With ωB97M-V/SMD//B3LYP-D4 with no outer waters, we obtain for [Y(H₃SiO₄)₂(H₂O)₆]+ in aqueous media (dodecahedral, singlet, ligand bound by 2 O, protonated at O ×6; ligand, in any protonation state: silicate) a Wiberg bond index between Y and the ligand O atom of 0.55, a smallest Wiberg bond order among the Y–OH2 bonds of 0.24 and a maximum yttrium–water bond order (Wiberg) of 0.29.